DFT results

According to DFT-PBEsol, Hf4ZrN5 [R-3m] has a DOS within ~0.2 eV of EF of 0.304 states/eV per atom.

According to AM05, CoCu [P63/mmc] (+1.5% biaxial strain in the (0001) plane, other dimensions held) has a total magnetic moment per atom of 0.77 μB per atom.

According to DFT-PBE, NdNiGa4 [Cmcm] has an atomic volume of 18.1 A^3/atom.

According to DFT (LDA), SiPBr [Ima2] (cell parameters taken from SiPI) has a theoretical minimum direct band gap of 1.331 eV.

At the DFT-PBEsol level, VCuSSe [Pmm2] ((001) biaxial strain, ε∥ = +1%, ε⊥ = 0) shows a total magnetic moment per atom of 0.50 μB per atom.

According to DFT (r2SCAN), InAlB2Sb4 [P-4m2] ((110) biaxial strain, ε = +2%) has a theoretical Eg of 0.00 eV.

According to rev-vdW-DF2, AlB4N3As2 [Cm] has an atomic volume of 13.2 A^3/atom.

At the PW91 level, ZrTa2CN2 [Cm] (cell parameters taken from Ta2NbCN2) shows a DOS within ~0.4 eV of EF of 0.402 states/eV per atom.

At the rSCAN level, NiFe3As4 [Pm] (cell parameters taken from Fe3NiP4) shows a DOS within ~0.2 eV of EF of 0.294 states/eV per atom.

At the DFT-PBE level, Nb3TaAs2P2 [Cm] (uniaxial strain ε = +1.6% along [100]) (remark: doubtful) shows a DOS within ~0.2 eV of EF of 0.164 states/eV per atom.

According to DFT-PBEsol, AlGa7Sb8 [Pmm2] ((001) biaxial strain, ε = -2.4%) has a first-shell Sb bond distance (max.) of 2.643 Å and a (001) out-of-plane strain of 2.203 %.

At the DFT (LDA) level, CdI2-type nickel dioxide shows an energy per atom referenced to the I4/m structure of -23.61 meV atom⁻¹.

At the DFT-PBE level, CaSrO2 [R-3m] (at 4 GPa) shows an elastic stiffness c33 of 199.0 GPa and an elastic stiffness c44 of 73.29 GPa.

At the DFT (LDA) level, a 2D sheet of ZnCd3I8 shows a mean distance to the closest neighbouring atom of 2.871 Å, an out-of-plane distance between the outermost atoms of 3.470 Å, a unit cell dimension a of 4.102 Å, a b-axis lattice constant of 14.24 Å and a mean bond length between the I site and its 3 nearest neighbours of 2.899 Å.

At the DFT-PBEsol level, TaNbO5 [P2/m] (-1.5% biaxial strain in the (001) plane) shows an atomic volume of 13.6 A^3/atom.

At the DFT-PBE level, MnFe2CoNi8 [P4/mmm] shows a unit cell dimension a of 3.543 Å, a lattice constant c of 10.70 Å, a ρ_calc of 8.599 g/cm3, a mean distance to the closest neighbouring atom of 2.494 Å, a minimum first-shell distance around Fe of 2.490 Å and a first-shell Fe bond distance (max.) of 2.514 Å.

At the DFT-PBEsol level, ZrTi2PbO6 [P4/mmm] shows a total magnetic moment per atom of 0.05 μB per atom.

At the PET-MAD-S 1.6+D3(BJ) (machine-learned potential) level, SrLi4N2 [I41/amd] ((001) biaxial strain, ε∥ = -1.5%, ε⊥ = 0) shows an energy relative to the unstrained structure of 2.724 meV atom⁻¹ and a mean biaxial stress (tension positive) of -2.218 GPa.

According to hybrid DFT (HSE06), a 2D sheet of Bi4Se3Te3 has a theoretical minimum direct band gap of 1.755 eV.

At the HSE06@PBE level, a 2D sheet of ZnCdCl4 (under an in-plane biaxial strain of +3%) shows a theoretical minimum direct band gap of 5.215 eV.

At the r2SCAN+rVV10 level, 2H-tin disulfide [P-3m1] shows an atomic volume of 23.0 A^3/atom.

According to Stillinger-Weber (force field), Hg2SeTe [P-4m2] has an atomic volume of 30.8 A^3/atom.

At the DFT (LDA) level, Ba2SiN2Cl2 [C2/m] shows an atomic volume of 24.1 A^3/atom.

According to PET-OMat-S (machine-learned potential), Zr2Hf2C3N [R-3m] has an atomic volume of 12.6 A^3/atom.